Calculated properties

Compound	Symmetry	Case	Theory	Remark	Result
beta-Si₃N₄	P6₃/m	P_Si–O_N complex, charge +1, spin 1/2, on the N site with 3 Si at a mean 1.73 Å, about Cs symmetry, nucleus: N with 3 Si at 1.74 to 1.75 Å, 2.61 Å from the atom with the most spin	r2SCAN on HSE06 geometries	this charge is never the stable one; in a test radical the isotropic part was over 25% off the all-electron value	¹⁴N isotropic hyperfine coupling constant 6.51 MHz; b(¹⁴N) in A∥ = a + 2b 3.26 MHz
AlN	-	C_Al, charge 0, spin 1/2, about Cs symmetry, nucleus: N with 1 C at 1.49 Å and 3 Al at 1.94 to 2.00 Å, 1.49 Å from the atom with the most spin, mean of 2 alike	PBEsol on HSE06 geometries	-	¹⁴N isotropic hyperfine coupling constant -1.87 MHz; b(¹⁴N) in A∥ = a + 2b 2.74 MHz; ¹⁴N quadrupole coupling constant e²qQ/h 3.09 MHz; spin density integrated over the atom's Voronoi cell 0.055 electrons
InGaZnO4	P2/m	F on O's site next to N on O's site, Ga and Zn ordered in rows, charge +1, spin 1/2, on the O site with 2 Ga and 2 Zn at a mean 2.03 Å and the O site with 3 In and 1 Zn at a mean 2.12 Å, about Cs symmetry, nucleus: N with 2 Ga at 1.92 Å and 1 Zn at 1.95 Å, part of the defect and with the most spin	hybrid DFT (HSE06)	-	¹⁴N isotropic hyperfine coupling constant 31.6 MHz; b(¹⁴N) in A∥ = a + 2b 39.7 MHz; ¹⁴N quadrupole coupling constant e²qQ/h 4.53 MHz; nuclear quadrupole coupling asymmetry η 0.19; spin density integrated over the atom's Voronoi cell 0.858 electrons; atomic s spin population ρs (PAW sphere) 0.022 electrons
GaN	-	V_Ga–Ge_Ga complex, charge -1, spin 1/2, about Cs symmetry, nucleus: N with 3 Ga at 1.92 Å, with the most spin	PBEsol on HSE06 geometries	-	¹⁴N isotropic hyperfine coupling constant 23.6 MHz; b(¹⁴N) in A∥ = a + 2b 27.5 MHz; ¹⁴N quadrupole coupling constant e²qQ/h 2.03 MHz; spin density integrated over the atom's Voronoi cell 0.602 electrons
sinoite (Si₂N₂O)	-	Fe_Si, charge -2, spin 2, about C1 symmetry, nucleus: N with 2 Si at 1.64 Å and 1 Fe at 1.98 Å, 1.98 Å from the atom with the most spin, mean of 2 alike	r2SCAN on HSE06 geometries	in a test radical the isotropic part was over 25% off the all-electron value	¹⁴N isotropic hyperfine coupling constant 3.68 MHz; b(¹⁴N) in A∥ = a + 2b 0.60 MHz
alpha-quartz SiO2	P3221	C on Si's site next to N on O's site, charge 0, spin 1/2, about C1 symmetry, nucleus: N with 1 C at 1.43 Å and 1 Si at 1.74 Å, part of the defect and with the most spin	hybrid DFT (HSE06)	-	¹⁴N isotropic hyperfine coupling constant 31.8 MHz; b(¹⁴N) in A∥ = a + 2b 41.5 MHz; ¹⁴N quadrupole coupling constant e²qQ/h -5.73 MHz; nuclear quadrupole coupling asymmetry η 0.61; spin density integrated over the atom's Voronoi cell 0.861 electrons; atomic s spin population ρs (PAW sphere) 0.022 electrons
BN	F-43m	vacancy of B, charge -1, spin 1, about Cs symmetry, nucleus: N with 3 B at 1.51 to 1.52 Å, with the most spin, mean of 2 alike	hybrid DFT (HSE06)	-	¹⁴N isotropic hyperfine coupling constant 27.3 MHz; b(¹⁴N) in A∥ = a + 2b 16.4 MHz; ¹⁴N quadrupole coupling constant e²qQ/h 2.19 MHz; nuclear quadrupole coupling asymmetry η 0.02; spin density integrated over the atom's Voronoi cell 0.616 electrons; atomic s spin population ρs (PAW sphere) 0.027 electrons
baddeleyite-type HfO₂	-	Si_Hf–N_O complex, charge +2, spin 1/2, on the O site with 3 Hf at a mean 2.08 Å, about C1 symmetry, nucleus: N with 1 O at 1.36 Å, 1 Si at 1.82 Å and 1 Hf at 2.22 Å, part of the defect and with the most spin	PBEsol on HSE06 geometries	-	¹⁴N isotropic hyperfine coupling constant 25.2 MHz; b(¹⁴N) in A∥ = a + 2b 36.6 MHz; spin density integrated over the atom's Voronoi cell 0.672 electrons